[r2SCAN] silver diffusion in bulk face-centered cubic gold (remark: this method missed its lab check): ΔE_sub of Ag relative to the most stable Ag state there = 0.00 eV, relative energy of the substitutional Ag–vacancy pair on Au sites, referenced to the most stable Ag state there = 0.42 eV
[r²SCAN+rVV10] Si(110) surface with all other surface sites capped by H, reaction GeH3* → GeH* + H2(g) (elimination from an adsorbed fragment; the group's H leaves with one of its own H atoms) at two bonded surface atoms (Ge-GeH3 and Ge-H), 1.25 nm² simulation cell (remark: the saddle covers only part of the step; the surface rearranged as it relaxed): R(H-H) in the transition-state geometry, new bond = 1.18 Å, TS bond length of the shorter of the two Ge–H bonds that are cleaved = 1.65 Å, TS bond length of the longer of the two Ge–H bonds that are cleaved = 1.75 Å, minimum possible magnitude of the imaginary frequency at the saddle point = 935 cm⁻¹
[ωB97M-V//ωB97X-D3(BJ)] gas-phase dissociative ionization e⁻ + SnMe3 → SnMe2 + CH3⁺ + 2 e⁻ (remark: not checked against measurements): thermodynamic threshold (T = 0 K) = 11.40 eV
[PBEsol ΔSCF on r²SCAN geometries] zinc blende gallium arsenide (space group #216), H interstitial next to the H interstitial, charge 0, atom: As with 4 Ga at 2.45 to 2.48 Å, 2.8 Å from the defect (remark: such values missed their lab check; one k-point can split like atoms by about 0.3 eV): binding-energy shift of the As 3d photoemission peak from its position in the defect-free material = -0.04 eV
[r2SCAN] amorphous phase of InGaZnO₄ (270 K/ps quench), Ga atom (bonded to 4 O; 2.67 Å from the defect) at interstitial H (charge +1; as a hydroxyl; nearest metals Ga at 2.3 Å, In at 2.5 Å, Ga at 2.5 Å, Zn at 2.6 Å and Ga at 2.7 Å) (remark: such values missed their lab check; a learned potential made the glass): ⁷¹Ga quadrupole coupling constant (C_Q) = 18.0 MHz, EFG asymmetry parameter η = 0.69
[ωB97M-V//ωB97X-D3(BJ)] gas-phase dissociation MoCl4(NEt2)⁻ → MoCl4⁻ + NEt2 (remark: not checked against measurements): dissociation energy at 0 K = 2.53 eV
[scalar-relativistic CCSD(T)] an isolated pair of neutral Cu and Mo atoms, lowest electronic state found, relative to the separate atoms (remark: not checked against measurements): potential energy of interaction with the atoms 2.2 Å apart = -1.166 eV
[scalar-relativistic r²SCAN] isolated neutral Mg–Rh atom pair, stationary Rh atom bombarded by Mg at the stated lab energy, classical treatment, repulsive wall only, lowest state found (remark: not checked against measurements): nuclear stopping cross section at 124 eV = 134 eV Å², nuclear stopping cross section at 371 eV = 241 eV Å², nuclear stopping cross section at 1236 eV = 397 eV Å², nuclear stopping cross section at 3709 eV = 567 eV Å²
[r²SCAN+rVV10] hydroxylated α-cristobalite SiO₂(101) with 4.9 single silanols per nm², etch step (*O)3Si(OH) + HF(g) → (*O)3SiF + H2O(g) (HF replacing OH), in-plane supercell area: 1.63 nm2 (remark: this method missed its lab check on barriers): E_a from the adsorbed state = 1.22 eV, transition-state energy relative to the separated reactants = 0.52 eV, energy barrier of the back reaction from the adsorbed products = 1.15 eV
[r2SCAN] amorphous In-Ga oxide (In:Ga = 1:1), O atom (bonded to 3 In and 1 Ga at 1.93 to 2.55 Å), defect-free, quenched sample 1 (remark: such values missed their lab check; a learned potential made the glass): ¹⁷O NMR quadrupolar coupling parameter C_Q = 2.65 MHz, EFG asymmetry parameter η = 0.71
[B2GP-PLYP-D3(BJ)//ωB97X-D3(BJ)] gaseous SiH3(OiPr), name: isopropoxysilane (remark: not checked against measurements): vertical ionization energy = 10.38 eV, adiabatic ionization energy (AIE) = 9.74 eV
[r²SCAN-D4/SMD//B3LYP-D4] transformation of H₃PO₄ + InCl₂(AsH₂)(H₂O) into P(O)(OH)₂(OInCl₂(H₂O)) + AsH₃ with H2O as the solvent, 1 molar in pure water, molecules treated as undissociated, explicit solvent omitted (remark: checked against only a few measurements): Gibbs free energy change for the reaction at 25 °C = 11.9 kJ/mol
[r²SCAN-D4//ωB97X-D3(BJ)] gaseous Ta(NtBu)(NH2), name: amido(tert-butylimido)tantalum (remark: not checked against measurements): vertical ionization energy = 6.20 eV, adiabatic ionization energy (AIE) = 6.11 eV, electron affinity at the fixed neutral geometry = 0.52 eV, adiabatic EA = 0.72 eV, E(neutral) − E(anion) at the anion's equilibrium geometry = 1.13 eV
[rev-vdW-DF2 on r²SCAN+rVV10 geometries] one Zr atom on free-standing pristine monolayer 1T-HfS2 (remark: the same calculation in r2SCAN+rVV10 missed its lab check; may not be converged): −ΔE_ads at the most stable site, relative to the free atom = 5.47 eV, penetration transition-state energy vs. free atom = -2.73 eV
[r²SCAN+rVV10] w-Ga₀.₅₀₀Sc₀.₅₀₀N with a 180° domain wall on (213̄0), IDB*, kink density 1 per 2.5 cells, wall displacement via kink migration, single random-alloy realization, 216 sites: lattice parameter a of a single domain = 3.388 Å, lattice parameter c of a single domain = 5.078 Å
[transition-state theory on CCSD(T)//PBE0-D3(BJ)] gas-phase reaction SiEt4 + HF → SiEt3F + C2H6 (remark: not checked against measurements; the barrier from the reactants' complex may be much higher): log10 of the reaction frequency per molecule (s⁻¹) in 100 Pa of co-reactant at 200 °C = -14.8, log10 of the reaction frequency per molecule (s⁻¹) in 100 Pa of co-reactant at 300 °C = -11.7, log10 of the reaction frequency per molecule (s⁻¹) in 100 Pa of co-reactant at 400 °C = -9.5
[r²SCAN ΔSCF on r²SCAN+rVV10 geometries] Si(100)-(2×1), with one H on each dimer atom, C atom (in C4H12NSi; bonded to 3 H and C; one of 2 alike) of the adsorbed product of the step Si-H* + SiH2(NEt2)2 → Si-SiH2(NEt2)* + HNEt2, coverage 0.85 per nm² (remark: not checked against measurements; the product may have lower forms): core-level C 1s binding-energy shift (relative to C bonded to 3 H and C in gaseous SiH2(NEt2)2) = -0.76 eV, initial-state part of the C 1s shift (relative to C bonded to 3 H and C in gaseous SiH2(NEt2)2) = 0.37 eV, final-state (screening) part of the C 1s shift (relative to C bonded to 3 H and C in gaseous SiH2(NEt2)2) = -1.13 eV
[one-shot HSE06 on r²SCAN+rVV10 orbitals and geometries] freestanding HfO₂ membrane with (110) faces and 8 cation layers, derived from the polar oIII polymorph (Pca2_1), polar c axis, -1.5% in-plane biaxial strain, unpassivated (remark: this method missed its lab check; the k-mesh can miss a band edge): ionization energy (IE) from the bulk VBM to the mean vacuum level of the two faces = 7.01 eV
[r2SCAN] Te-doped Σ9 (221)[11̄0] symmetric tilt grain boundary of fcc Ag, solute coverage of one atom per 0.76 nm² (remark: not checked against measurements): free surface segregation energy E_seg (bulk Ag substitutional reference, as-cleaved solute site, exothermic negative) = -1.63 eV
[r²SCAN+rVV10//rev-vdW-DF2] reaction Si2H6* → 2 SiH3* on Si-terminated tetragonal MoSi2(112) precovered with 7.3 O per nm², periodic surface cell of 1.24 square nanometres (remark: the same calculation in rev-vdW-DF2 missed its lab check on clean surfaces' barriers; the layer has a lower arrangement that the search missed; the surface itself rearranges; counts from the reactant's rearranged layer; may include a further rebuilding of the surface; any barrier to entering the layer is left out; DFT didn't follow the whole path): E_TS relative to the gas-phase reactant = -0.02 eV
[ωB97M-V/C-PCM//B3LYP-D4] aqueous In-P scission with HF as the etching species (In(OH)₂(H₂O)-PH₂ cluster for InP), no further explicit waters, etchant at 1 mol/L, an alternative to the lowest path found, a path on which the metal first binds the new group (remark: this method missed its lab check; the metal has fewer neighbors than in many solids, so may react far more easily than its film; the metal may hold too few waters; ωB97M-V's barriers on metals are below measured ones): activation free energy at 25 °C (largest rise from the reactants or any earlier minimum) = 107.6 kJ/mol
[transition-state theory with Eckart tunneling on ωB97M-V//ωB97X-D3(BJ)] the gas-phase silylation Al(CH3)2Cl + Si2H6 → Al(SiH3)(CH3)2 + SiH3Cl (remark: not checked against measurements): log10 of the bimolecular rate constant in cm³/(molecule·s) at 100 °C (high-pressure limit) = -34.9, log10 of the bimolecular rate constant in cm³/(molecule·s) at 200 °C (high-pressure limit) = -30.6, log10 of the bimolecular rate constant in cm³/(molecule·s) at 300 °C (high-pressure limit) = -27.7, log10 of the bimolecular rate constant in cm³/(molecule·s) at 400 °C (high-pressure limit) = -25.7
[ωB97M-V//ωB97X-D3(BJ)] gas-phase fragmentation [WF(NH₂)]⁺ → [WF]⁺ + NH₂ (remark: not checked against measurements): dissociation energy at 0 K = 4.99 eV
[harmonic transition-state theory on r²SCAN+rVV10//rev-vdW-DF2] elementary step AlCl₂I* + * → AlCl₂* + I* on θ-CuAl₂(001) with Al termination (remark: the same calculation in rev-vdW-DF2 missed its lab check on barriers): log₁₀ of the forward rate constant k_f (s⁻¹) at 200 °C = 9.2, log₁₀ of the forward rate constant k_f (s⁻¹) at 300 °C = 9.8, log₁₀ of the forward rate constant k_f (s⁻¹) at 400 °C = 10.2, log10 k_b (s⁻¹ per site, unit coverages) at 300 °C = 8.5, log10 of the reactive sticking coefficient at 300 °C = 0.0
[rev-vdW-DF2] OH adsorbed on Mo(110) precovered with 10.7 F per nm², 1.12 nm² cell (remark: the layer has a lower arrangement that the search missed): d(O_ads–Mo_surf), shortest = 2.10 Å, intra-adsorbate O–H bond length = 0.98 Å
[PBE0-D3(BJ)//ωB97X-D3(BJ)] dissociative electron ionisation of isolated CrS₃ to CrS₂⁺ + S + 2e⁻ (cation rearranged) (remark: not checked against measurements): thermodynamic threshold (T = 0 K) = 9.56 eV
[HSE06 ΔSCF] a-Al₂O₃ on a-InGaZnO₄, Ga atom (bonded to 4 O at 1.88 to 2.13 Å and 1 N at 1.95 Å; bonded to the added N; 1.1 Å into the amorphous InGaZnO4 from the interface) at an O vacancy with added N (charge 0; spin moment 1 μB; 0.6 Å into the amorphous InGaZnO4 from the interface) in a stack (remark: atoms' shifts narrowly missed their lab check; one small model of the interface; the mean of any spin-split line): Ga 2p XPS peak shift toward higher binding energy from the average position inside the amorphous InGaZnO₄ before the defect is introduced = 0.01 eV
[r2SCAN] a Si dangling bond (backed by three Si) near the interface of Si2N2O on Si(001), 1.0 Å into the Si from interface 2, total charge 0, reaction: Si-H + HF → Si-F + H2 (remark: one path at one site in one model; the bonds that change differ from those named; not checked against measurements): E_a (forward) = 1.55 eV, energy of the transition state relative to the final state = 2.10 eV, reaction energy (negative = exothermic) = -0.56 eV
[LAK on r²SCAN geometries] amorphous InGaZnO_x (In/Ga/Zn molar ratio 2/3/1), O atom (bonded to 3 In and 1 Ga; to 2 In and 1 Ga without the defect; 2.85 Å from the defect) at an O vacancy (charge 0; the missing O was bonded to 1 In and 2 Ga; nearest metals In at 1.4 Å, Ga at 2.0 Å, Ga at 2.5 Å, Zn at 3.5 Å and Ga at 3.5 Å) (remark: such values missed their lab check; a learned potential made the glass): ¹⁷O NMR quadrupolar coupling parameter C_Q = 4.23 MHz
[transition-state theory on r²SCAN+rVV10] Ru(0001) (clean surface), reaction [C2H2O2]H* + RuO4 → [C2H2O2]ORuO2(OH)* at a full inhibitor layer of acetic acid (bound by AcOH → C2H3O2* + ½ H2; 7.6 per nm²), at a gas pressure of 10 Pa, in a 1.57 nm² simulation cell (remark: not checked against measurements; each molecule is taken to wait as the bound ion; from a constrained structure, not a true saddle; the adsorbed precursor is ionized, so this holds only at about one per cell; the product can fall back, so it assumes a further step that takes 1 s; with estimated vibrations): log10 of the net rate per site in s⁻¹ at 150 °C, for this reaction in the absence of competing ones = -4.2, log10 of the net rate per site in s⁻¹ at 250 °C, for this reaction in the absence of competing ones = -2.6, log10 of the net rate per site in s⁻¹ at 350 °C, for this reaction in the absence of competing ones = -3.9
[r²SCAN + SOC + Boltzmann transport with a constant mean free path] Pd₅ZnP (palladium zinc phosphide) (space group #123), structure optimized with r2SCAN (remark: the same calculation in r2SCAN missed its lab check): single-band carrier concentration at 295 K from the absolute value of the mean R_H = 2.70 ×10²² cm⁻³, ratio of Hall mobility to mean free path (in nm) at 295 K = 1.50 cm² V⁻¹ s⁻¹
[RPBE] rhodium silicide (RhSi) (space group #62), oxygen displaced off-center from the rhodium lattice site (remark: not checked against measurements): defect formation energy relative to the lowest-energy O site at the Rh-rich limit where a native defect becomes spontaneous = 1.90 eV, defect formation energy relative to the lowest-energy O site at the Si-rich limit where a native defect becomes spontaneous = 0.00 eV, defect formation energy relative to the lowest-energy O site, with chemical potentials halfway between their extremes = 0.00 eV